First-principles data

We ran TM on MgBi2O6 (P42/mnm) (+3% uniaxial strain along [110]) and found that its total energy per atom referenced to zero strain is 7.640 meV atom⁻¹ and its σ (uniaxial, tension positive) is 6.695 GPa.
We ran GGA-PBEsol on K4WO5 (I4) (-1% biaxial strain in the (110) plane) and found that its total energy per atom referenced to zero strain is 0.928 meV atom⁻¹ and its average in-plane normal stress (+ tensile, − compressive) is -0.692 GPa.
We ran PET-OMat-S (machine-learned potential) on Ba₄Mg₄AlGa₃ (I4mm) (uniaxial strain ε = +0.75% along [110]) and found that its total energy per atom referenced to zero strain is 0.227 meV atom⁻¹ and its σ (uniaxial, tension positive) is 0.308 GPa.
We ran MACE-MPA-0+D3(BJ) (machine-learned potential) on ScAl₆GaN₈ (P3m1) (uniaxial strain ε = +2.4% along [0001]) and found that its total energy per atom referenced to zero strain is 5.093 meV atom⁻¹ and its σ (uniaxial, tension positive) is 6.399 GPa.
When Cd5HgS3Te3 (Cm) (+1.6% biaxial strain in the (001) plane) is calculated with PET-MAD-S 1.6 (machine-learned potential), the total energy per atom referenced to zero strain is 2.615 meV atom⁻¹ and the average in-plane normal stress (+ tensile, − compressive) is 0.876 GPa.
When La₂NiGa₁₀ (I4/mmm) (biaxial ε∥ = +1%, (100) plane) is calculated with r²SCAN (remark: doubtful), the total energy per atom referenced to zero strain is 0.952 meV atom⁻¹.
We ran PET-OMat-S (machine-learned potential) on Ir2InB (Cmcm) (+1% uniaxial strain along [010], other dimensions held) and found that its total energy per atom referenced to zero strain is 1.317 meV atom⁻¹ and its σ (uniaxial, tension positive) is 2.990 GPa.
We ran PET-OMAD-S (machine-learned potential) on AgCdHgBSe4 (I-4) (+2% uniaxial strain along [100]) and found that its total energy per atom referenced to zero strain is 1.104 meV atom⁻¹ and its σ (uniaxial, tension positive) is 0.767 GPa.